DFT results

Q: What does PBEsol give for the point defect Va_Pd⁰ in B1 Cu1 Pd3 Sr1 (space group P6/mmm, No. 191) (calculated in a cell of 36 atoms)?
A: The D(E) averaged from about 0.4 eV below to about 0.4 eV above E_F is 0.308 states/eV per atom.

Task: estimate the LDA result for the point defect In_Cd in Cd1 Se3 Te1 Zn3 (space group R3m, No. 160) (1/4 substitution) (remark: doubtful: it includes the strain energy of another functional's geometry).
Answer: substitutional energy 1.0 eV

Q: What does HSE06 give for HfFeIn5 (space group Pmmm)?
A: The D(E) averaged from about 0.4 eV below to about 0.4 eV above E_F is 0.378 states/eV per atom and the largest atomic spin magnetic moment is 2.855 μ_B.

Task: estimate the PBEsol result for Ca1 Ni1 Sr1 Zn1(112̄0) surface (space group R3m, No. 160) (8.3 Å thin film) (remark: doubtful).
Answer: D(E) averaged from about 0.2 eV below to about 0.2 eV above E_F 0.575 states/eV per atom